First-principles data

According to ωB97M-V//ωB97X-D3(BJ), gaseous PCl(NHtBu) (name: (tert-butylamido)chlorophosphorus) (remark: not checked against measurements) has an electron affinity E(optimized neutral) − E(optimized anion) of 1.29 eV.